Calculated properties

Q: What does RPBE give for H2O(ads) on clean W(110) (coverage 0.88 × 10¹⁴ cm⁻², molecular state)?
A: The closest bonding distance of adsorbate O to surface W is 2.37 Å.